{"compound": "ZrTi2N3", "space_group": "C2/m", "method": "DFT (r2SCAN)", "shear modulus of elasticity [GPa]": 173, "elastic modulus (E) [GPa]": 428}
{"compound": "Th2Pt2In", "space_group": "P4/mbm", "method": "DFT (r2SCAN)", "shear modulus of elasticity [GPa]": 41, "elastic modulus (E) [GPa]": 110}
{"compound": "Ti3VC4", "space_group": "Pm-3m", "method": "DFT (r2SCAN)", "shear modulus of elasticity [GPa]": 205, "elastic modulus (E) [GPa]": 494}
{"compound": "Ge31As12", "space_group": "R32", "method": "DFT (r2SCAN)", "shear modulus of elasticity [GPa]": 31, "elastic modulus (E) [GPa]": 76}